Computed values

formula	symmetry	functional	result
Sc6MgTe2	P-62m, #189	r²SCAN	occupation n_3d per Sc atom 2.0; mean energy of the filled scandium 3d states measured from the Fermi level -1.17 eV; occupation n_5s per Te atom 1.7; mean energy of the filled tellurium 5s states measured from the Fermi level -12.78 eV; occupation n_5p per Te atom 4.6; mean energy of the filled tellurium 5p states measured from the Fermi level -4.62 eV
Sc2MgPd3	P-3m1	r²SCAN	occupation n_3d per Sc atom 1.8; mean energy of the filled scandium 3d states measured from the Fermi level -2.48 eV; occupation n_4d per Pd atom 9.4; mean energy of the filled palladium 4d states measured from the Fermi level -3.55 eV
K3La2DyTe6	C2/m, #12	r²SCAN+rVV10	occupation n_5s per Te atom 1.7; centre of gravity of the occupied Te 5s states with respect to the top of the valence band -9.78 eV; occupation n_5p per Te atom 4.8; centre of gravity of the occupied Te 5p states with respect to the top of the valence band -1.37 eV
IrI3 (iridium(III) iodide)	R-3, #148	r²SCAN+rVV10	occupation n_5d per Ir atom 7.8; centre of gravity of the occupied Ir 5d states with respect to the top of the valence band -2.49 eV; occupation n_5p per I atom 5.1; centre of gravity of the occupied I 5p states with respect to the top of the valence band -2.90 eV
Cs2OsO2Cl4	I4/mmm, #139	r²SCAN+rVV10	occupation n_5p per Cs atom 6.0; centre of gravity of the occupied Cs 5p states with respect to the top of the valence band -6.79 eV; occupation n_5d per Os atom 5.4; centre of gravity of the occupied Os 5d states with respect to the top of the valence band -4.33 eV; occupation n_2p per O atom 4.6; centre of gravity of the occupied O 2p states with respect to the top of the valence band -3.34 eV
Cu4TiS4	I-42m, #121	r²SCAN	occupation n_3d per Cu atom 9.7; centre of gravity of the occupied Cu 3d states with respect to the top of the valence band -2.05 eV; occupation n_3d per Ti atom 3.0; centre of gravity of the occupied Ti 3d states with respect to the top of the valence band -2.88 eV; occupation n_3p per S atom 4.8; centre of gravity of the occupied S 3p states with respect to the top of the valence band -4.04 eV
HfTa2Mn9	R-3m	r²SCAN	occupation n_5d per Hf atom 3.2; mean energy of the filled hafnium 5d states measured from the Fermi level -2.15 eV; occupation n_5d per Ta atom 4.2; mean energy of the filled tantalum 5d states measured from the Fermi level -2.18 eV; occupation n_3d per Mn atom 5.7; mean energy of the filled manganese 3d states measured from the Fermi level -2.88 eV
NaCoRhF6	P312	r²SCAN+U	occupation n_3d per Co atom 7.1; centre of gravity of the occupied Co 3d states with respect to the top of the valence band -2.53 eV; occupation n_4d per Rh atom 7.1; centre of gravity of the occupied Rh 4d states with respect to the top of the valence band -1.80 eV; occupation n_2p per F atom 5.6; centre of gravity of the occupied F 2p states with respect to the top of the valence band -4.40 eV
Ca2Zn5Ge3	Ibam, #72	r²SCAN	occupation n_3d per Zn atom 10; mean energy of the filled zinc 3d states measured from the Fermi level -7.82 eV; occupation n_4s per Ge atom 1.7; mean energy of the filled germanium 4s states measured from the Fermi level -8.90 eV; occupation n_4p per Ge atom 4.1; mean energy of the filled germanium 4p states measured from the Fermi level -3.09 eV
double perovskite Ba2TmNbO6	-	r²SCAN	occupation n_2p per O atom 5.1; centre of gravity of the occupied O 2p states with respect to the top of the valence band -1.69 eV
Tb4SiBr6	Pbam, #55	r²SCAN+rVV10	occupation n_5d per Tb atom 1.9; mean energy of the filled terbium 5d states measured from the Fermi level -3.35 eV; occupation n_3p per Si atom 3.1; mean energy of the filled silicon 3p states measured from the Fermi level -2.16 eV; occupation n_4p per Br atom 5.3; mean energy of the filled bromine 4p states measured from the Fermi level -5.15 eV
La3NiPt2Zn3	P-62m, #189	r²SCAN	occupation n_5d per Pt atom 8.9; mean energy of the filled platinum 5d states measured from the Fermi level -3.53 eV; occupation n_3d per Zn atom 10; mean energy of the filled zinc 3d states measured from the Fermi level -7.23 eV
CoPt9Cu2	P4/mmm, #123	r²SCAN	occupation n_3d per Co atom 7.5; mean energy of the filled cobalt 3d states measured from the Fermi level -2.92 eV; occupation n_5d per Pt atom 9.0; mean energy of the filled platinum 5d states measured from the Fermi level -3.52 eV; occupation n_3d per Cu atom 9.7; mean energy of the filled copper 3d states measured from the Fermi level -2.32 eV
Cs2SrU2O7	I4/mmm, #139	r²SCAN+U	occupation n_2p per O atom 4.8; centre of gravity of the occupied O 2p states with respect to the top of the valence band -2.88 eV
Ti4HgGaN2	P-6m2, #187	r²SCAN	occupation n_4p per Ga atom 2.3; mean energy of the filled gallium 4p states measured from the Fermi level -2.89 eV; occupation n_2p per N atom 4.1; mean energy of the filled nitrogen 2p states measured from the Fermi level -5.62 eV
BSCCO-2212 (Bi2212)	Ccc2, #37	r²SCAN+U+rVV10	occupation n_2p per O atom 5.2; centre of gravity of the occupied O 2p states with respect to the top of the valence band -3.54 eV
Y2Au5Al8Si2	Cmmm, #65	r²SCAN	occupation n_3p per Si atom 3.0; mean energy of the filled silicon 3p states measured from the Fermi level -3.64 eV
Cs2TlUCl6	Pmmn, #59	r²SCAN+U	occupation n_5f per U atom 3.2; centre of gravity of the occupied U 5f states with respect to the top of the valence band -0.09 eV; occupation n_3p per Cl atom 5.5; centre of gravity of the occupied Cl 3p states with respect to the top of the valence band -4.12 eV
BiMg2O4	C2/m, #12	r²SCAN	occupation n_6s per Bi atom 1.5; mean energy of the filled bismuth 6s states measured from the Fermi level -9.29 eV; occupation n_6p per Bi atom 1.2; mean energy of the filled bismuth 6p states measured from the Fermi level -5.14 eV; occupation n_2p per O atom 5.2; mean energy of the filled oxygen 2p states measured from the Fermi level -3.48 eV
Mn2V3W(PO4)6	P1, #1	r²SCAN+U	occupation n_3d per Mn atom 5.1; centre of gravity of the occupied Mn 3d states with respect to the top of the valence band -3.44 eV; occupation n_3d per V atom 3.0; centre of gravity of the occupied V 3d states with respect to the top of the valence band -2.46 eV; occupation n_5d per W atom 3.3; centre of gravity of the occupied W 5d states with respect to the top of the valence band -6.02 eV
WNi6Rh	I4/mmm	r²SCAN	occupation n_5d per W atom 4.9; mean energy of the filled tungsten 5d states measured from the Fermi level -3.90 eV; occupation n_3d per Ni atom 8.8; mean energy of the filled nickel 3d states measured from the Fermi level -2.11 eV; occupation n_4d per Rh atom 8.3; mean energy of the filled rhodium 4d states measured from the Fermi level -3.86 eV
Ti3Co4Ga	R-3m, #166	r²SCAN	occupation n_3d per Ti atom 2.9; mean energy of the filled titanium 3d states measured from the Fermi level -2.38 eV; occupation n_3d per Co atom 7.8; mean energy of the filled cobalt 3d states measured from the Fermi level -2.35 eV; occupation n_4s per Ga atom 1.2; mean energy of the filled gallium 4s states measured from the Fermi level -7.53 eV
AlRhSe3	Pnma, #62	r²SCAN	occupation n_3p per Al atom 1.6; occupation n_4d per Rh atom 8.0; centre of gravity of the occupied Rh 4d states with respect to the top of the valence band -2.14 eV; occupation n_4p per Se atom 4.4; centre of gravity of the occupied Se 4p states with respect to the top of the valence band -2.90 eV
Sr2Zn3Ga4Sn	P-4m2, #115	r²SCAN	occupation n_3d per Zn atom 10; mean energy of the filled zinc 3d states measured from the Fermi level -7.60 eV; occupation n_4s per Ga atom 1.4; mean energy of the filled gallium 4s states measured from the Fermi level -6.26 eV; occupation n_4p per Ga atom 2.9; mean energy of the filled gallium 4p states measured from the Fermi level -2.74 eV
YZr3Zn4	R-3m, #166	r²SCAN	occupation n_4d per Y atom 2.7; mean energy of the filled yttrium 4d states measured from the Fermi level -1.79 eV; occupation n_4d per Zr atom 3.5; mean energy of the filled zirconium 4d states measured from the Fermi level -1.51 eV; occupation n_3d per Zn atom 9.9; mean energy of the filled zinc 3d states measured from the Fermi level -7.16 eV
La2PtTe	P6_3/mmc, #194	r²SCAN+rVV10	occupation n_5s per Te atom 1.6; mean energy of the filled tellurium 5s states measured from the Fermi level -11.37 eV; occupation n_5p per Te atom 4.5; mean energy of the filled tellurium 5p states measured from the Fermi level -3.00 eV
Cs3Mg2Br5Cl2	I4/mmm, #139	r²SCAN+rVV10	occupation n_5p per Cs atom 6.0; centre of gravity of the occupied Cs 5p states with respect to the top of the valence band -6.55 eV; occupation n_4p per Br atom 5.8; centre of gravity of the occupied Br 4p states with respect to the top of the valence band -1.28 eV; occupation n_3p per Cl atom 5.8; centre of gravity of the occupied Cl 3p states with respect to the top of the valence band -1.55 eV
C4H6MnN6O3	P2_1/c, #14	r²SCAN+rVV10	occupation n_2p per N atom 3.5; centre of gravity of the occupied N 2p states with respect to the top of the valence band -4.51 eV; occupation n_1s per H atom 0.4; centre of gravity of the occupied H 1s states with respect to the top of the valence band -8.56 eV
Cs3Ca2PbF9	P-3m1, #164	r²SCAN	occupation n_5p per Cs atom 5.9; centre of gravity of the occupied Cs 5p states with respect to the top of the valence band -6.16 eV; occupation n_6s per Pb atom 1.9; centre of gravity of the occupied Pb 6s states with respect to the top of the valence band -4.25 eV; occupation n_6p per Pb atom 0.7; centre of gravity of the occupied Pb 6p states with respect to the top of the valence band -3.37 eV
Na3Pb2US6	C2/m, #12	r²SCAN	occupation n_6s per Pb atom 1.9; centre of gravity of the occupied Pb 6s states with respect to the top of the valence band -6.34 eV; occupation n_6p per Pb atom 1.5; occupation n_6d per U atom 2.6; occupation n_5f per U atom 2.8; centre of gravity of the occupied U 5f states with respect to the top of the valence band -0.76 eV
C7H4AgNO2S2	P2_1/c, #14	r²SCAN+rVV10	occupation n_4d per Ag atom 9.8; centre of gravity of the occupied Ag 4d states with respect to the top of the valence band -2.80 eV; occupation n_2p per C atom 2.7; centre of gravity of the occupied C 2p states with respect to the top of the valence band -5.50 eV; occupation n_2p per O atom 4.7; centre of gravity of the occupied O 2p states with respect to the top of the valence band -4.30 eV
Rb3LaY2Te6	C2/m, #12	r²SCAN+rVV10	occupation n_4p per Rb atom 6.0; centre of gravity of the occupied Rb 4p states with respect to the top of the valence band -11.01 eV; occupation n_5d per La atom 1.8; occupation n_4f per La atom 0.2; centre of gravity of the occupied La 4f states with respect to the top of the valence band -0.88 eV; occupation n_4d per Y atom 1.8